Computed values

crystal & case & theory & remark & change in transition-state energy from the clean surface, with both energies relative to the gas [eV] \\
\hline
reaction Al(CH3CH(CH2)CH3)3* → Al(CH3CH(CH2)CH3)2* + CH3CH(CH2)CH3* on Al/Sc-terminated Al3Sc(111) precovered with 2.5 (Cp) per nm² & slab cell with a surface area of 2.03 nm² & optB88-vdW//rev-vdW-DF2 & the same calculation in rev-vdW-DF2 missed its lab check on clean surfaces' barriers; the surface itself rearranges; it binds differently on the clean surface & 0.88 \\
dissociation of adsorbed Mo(CH2CHCHCH2)3 into adsorbed Mo(CH2CHCHCH2)2(CH2CHCHCH) and H on H-precovered Mo(110) (11.4 H atoms per nm²) & slab cell with a surface area of 1.75 nm² & rev-vdW-DF2 & this method missed its lab check on clean surfaces' barriers; the barrier may be far too high, as the path may not begin at the reactant's lowest pose; the clean surface was searched harder than the layer & 4.34 \\
reaction Rh(C2H4)2(Cp)* → Rh(C2H4)2* + (Cp)* on Rh(111) precovered with 5.1 O per nm² & slab cell with a surface area of 1.57 nm² & r2SCAN+rVV10//rev-vdW-DF2 & the same calculation in rev-vdW-DF2 missed its lab check on clean surfaces' barriers; the energy of spin polarization is rev-vdW-DF2's; the clean surface's value is doubtful; only an estimate, as no saddle converged; the slab's lower magnetic state isn't used & 0.46 \\
elementary step Si2Cl6* → SiCl2SiCl3* + Cl* on Mo3Si(110) (Si termination) with PF3 pre-adsorbed at 3.0 per nm² & slab cell with a surface area of 1.35 nm² & rev-vdW-DF2 & this method missed its lab check on clean surfaces' barriers; the layer rearranges into a higher form than its reference, and a lower one may exist; it binds differently on the clean surface; the clean surface's value is doubtful & 0.40 \\
reaction SiH2I2* → SiH2I* + I* on Ru/Si-terminated CsCl-type RuSi(110) precovered with 12.3 O per nm² & slab cell with a surface area of 0.97 nm² & r2SCAN+rVV10//rev-vdW-DF2 & the same calculation in rev-vdW-DF2 missed its lab check on clean surfaces' barriers; the layer has a lower arrangement that the search missed; the surface itself rearranges; counts from the reactant's rearranged layer; the search may have missed a lower arrangement of the layer; may include a further rebuilding of the surface; it binds differently on the clean surface; the clean surface's value is doubtful & 2.74 \\
dissociation of adsorbed CH3CH(CH3)OH into adsorbed CH3CH(CH3)O and H on Ir(111) at an EtCp precoverage of 1.9 nm⁻² & slab cell with a surface area of 1.61 nm² & optB88-vdW//rev-vdW-DF2 & the same calculation in rev-vdW-DF2 missed its lab check on clean surfaces' barriers; it binds differently on the clean surface; the clean surface's cell may differ in width & -0.11 \\
the reaction Ti(CH3)Cl3* + H* → TiCl3* + CH4* on Al-terminated Al3Ti(110) precovered with 17.1 H per nm² & 1.4 nm² cell & r2SCAN+rVV10//rev-vdW-DF2 & the same calculation in rev-vdW-DF2 missed its lab check on clean surfaces' barriers; the layer rearranges into a higher form than its reference, and a lower one may exist; the search may have missed a lower arrangement of the layer; it binds differently on the clean surface & 0.64 \\
Ni(CH2CHCH2)2(ad) → Ni(CH2CHCH2)(CH2CHCH)(ad) + H(ad) on Al/Ni-terminated NiAl(110) precovered with CH2CHCH2 at 2.1 × 10¹⁴ cm⁻² & slab cell with a surface area of 0.94 nm² & rev-vdW-DF2 & this method missed its lab check on clean surfaces' barriers; it binds differently on the clean surface & 0.27 \\